Calculated properties

According to G0W0 with spin-orbit coupling, SrZn$_2$As$_2$ (strontium zinc arsenide) (P$\bar{3}$m1) has a computed bandgap of 1.2 eV.
According to r²SCAN+rVV10, Mg3Sn3Sb2I12 (P3m1) has a computed bandgap of 0.9 eV.
At the HSE level, BeAl2Si34C36 (Cm) shows a computed bandgap of 2.9 eV.
At the r²SCAN level, ordered Cs$_2$Li$_2$CuGaSe$_{2.5}$S$_{1.5}$ (P1) shows a computed bandgap of 2.2 eV.
According to r²SCAN, RbSc3Zr2N6 (P-3m1) has a computed bandgap of 1.1 eV.
At the HSE level, Ru$_3$GaAs$_2$ (ruthenium gallium arsenide) (Pnma) shows a computed bandgap of 0.0 eV.
According to HSEsol, Cs$_{14}$Ag$_7$Bi$_6$AuCl$_{42}$ (P$\bar{1}$) has a computed bandgap of 1.1 eV.
At the r²SCAN+rVV10 level, LiMg2CdAlS5 (C2) shows a computed bandgap of 3.6 eV.
At the HSE level, MgAl$_2$ZrN$_4$ (magnesium aluminum zirconium nitride) (R$\bar{3}$m) shows a computed bandgap of 2.7 eV.
According to HSE, Mg$_4$Zn$_3$O$_7$ (magnesium zinc oxide) (P6$_3$) has a computed bandgap of 4.0 eV.
According to HSE, scheelite-type strontium chromate has a computed bandgap of 3.9 eV. In experiments on SrCrO4 (P21/c), the band gap is 2.44 eV.
According to HSE, LiCr₄Mo(CO)₂₀(C₂HNF₂)₃(CN)F₂ (P1, #1) has a computed bandgap of 2.4 eV.
According to HSE, Tl$_2$ScSbSe$_4$ (R$\bar{3}$m) has a computed bandgap of 0.4 eV.
At the GGA-PBEsol level, M′-neodymium tantalate (remark: 4f levels left out) shows a computed bandgap of 4.0 eV.
At the HSE level, Rb$_4$Si$_5$O$_{12}$ (P$\bar{4}$) shows a computed bandgap of 6.0 eV.
At the HSE level, Ra$_2$CdO$_3$ (radium cadmium oxide) (C2/c) shows a computed bandgap of 3.0 eV.